Calculated properties

compound & space group & system & method & result \\
\hline
Al2SSe2 & Imm2 & - & rev-vdW-DF2 & cell volume per atom 24 A^3/atom \\
tetragonal Ti$_{2}$ZrNi$_{4}$Sb$_{4}$ & I$\bar{4}$2m, tetragonal & under +4.5% shear between [100] and [001] & PBEsol+DMFT & maximum dynamically screened moment of a d shell in the paramagnetic state 0.006 μ_B; max. instantaneous d moment 1.624 μ_B \\
tetragonal VZnGa$_{2}$ & P4/mmm, tetragonal & - & MS2 & cell volume per atom 14 A^3/atom \\
ramsdellite titanium dioxide & Pnma, orthorhombic & biaxial ε$_{∥}$ = -1.2%, (100) plane & DFT (PBEsol) & E$_{strain}$ 2.452 meV per atom; mean biaxial stress (tension positive) -2.889 GPa \\